Simulation summary

Calculations on a Li–Fe defect pair (LiGa–FeGa) in beta-gallium sesquioxide [C2/m, No. 12] (charge +1, spin 3, on the Ga site with 4 O at a mean 1.84 Å and the Ga site with 6 O at a mean 2.00 Å, about C1 symmetry) with PBEsol on HSE06 geometries (remark: not a gapped ground state in this method) yield a net spin on all the Fe atoms of 3.14 electrons, a net spin on all the Ga atoms of 0.02 electrons, a net spin on all the Li atoms of 0.00 electrons and a net spin on all the O atoms of 2.84 electrons.
Calculations on a Li–Fe defect pair (Liᵢ–Fe_{Ga}) in wurtzite gallium mononitride (charge state 0, S = 2, approximately Cs symmetry) with PBEsol on HSE06 geometries yield a net spin on all the Fe atoms of 3.39 electrons, a net spin on all the Ga atoms of 0.12 electrons, a net spin on all the Li atoms of 0.00 electrons and a net spin on all the N atoms of 0.49 electrons.